When Al_Zr–Si_Zr in baddeleyite (zirconium oxide) (charge 0, spin 1/2, about C1 symmetry, nucleus: Zr with 7 O at 2.04 to 2.36 Å, 2.16 Å from the atom with the most spin) is calculated with PBEsol on HSE06 geometries (remark: a lower, rearranged state exists; the isotropic part is numerically unsure by about 3 MHz; the isotropic part lacks core polarization), the ⁹¹Zr isotropic hyperfine coupling constant is 7.10 MHz.